{"formula": "O_i near the a-HfO₂/a-InGa₃Zn₂O₈ interface", "case": "d = 0.7 Å from interface 1 into a-HfO₂, bonding: 1 O (q = +2), 2 Hf + 2 Zn (q = -2)", "xc": "TASK", "remark": "one site in one model; a metastable level in HSE06; includes a wider rearrangement of the stack; not converged with the cell's size; the same calculation in HSE06 missed its lab check", "transition level above valence band of amorphous InGa3Zn2O8 (0/-1) [eV]": 1.26}